Simulation summary

r²SCAN+rVV10 run on bare TiN(100), inhibitor layer of p-toluidine (bound by toluidine → C7H8N* + ½ H2), 1.78 nm² cell, 0.6 molecules per nm² finished: workfunction = 3.02 eV
r²SCAN+rVV10 run on W(110) (clean surface), full inhibitor layer of 1,2-ethanedithiol (bound by ethanedithiol → C2H5S2* + ½ H2), 1.48 nm² slab cell, inhibitor loading 3.4 molecules/nm² (remark: a denser layer of further products may form) finished: workfunction = 2.53 eV
r²SCAN+rVV10 run on bare Mo(110), full inhibitor layer of iodoethane (bound by EtI → C2H5* + I*), 1.54 nm² cell, 2.6 molecules per nm² finished: workfunction = 3.45 eV
r²SCAN+rVV10 run on Ru(0001) (clean surface), inhibitor layer of octylphosphonic acid (bound by OctPO3H2 → PC8H18O3* + ½ H2), 1.57 nm² slab cell, inhibitor loading 0.6 molecules/nm² finished: workfunction = 4.16 eV